Calculated properties

C5 Ti4 W1 [I4/m, #87]
functional: r²SCAN
density: 7.15 g/cm³
energy above competing phases: 4 meV/atom
cohesive energy: 7.32 eV/atom
states at Fermi level: 0.26 per eV per atom

Ag4 Ge2 Hg1 S7 [Cc, #9], gap: HSE06, wavelength: 589, thickness: 500
functional: r2SCAN with independent particles and HSE06's gap, at long wavelengths
long-wave refractive index by independent particles: 2.56
long-wave birefringence by independent particles: 0.074